Computed values

Q: What does r²SCAN give for an As-on-Ga antisite (AsGa) in gallium arsenide (defect charge of 0)?
A: The Bader charge of one As atom 0.0 Å from the defect center is 0.23 e, the mean Bader charge per atom for 4 As atoms lying 2.6 Å from the defect center is -0.56 e, the mean Bader charge per atom for 6 Ga atoms lying 4.0 Å from the defect center is 0.67 e and the mean Bader charge per atom for 5 Ga atoms lying 4.1 Å from the defect center is 0.67 e.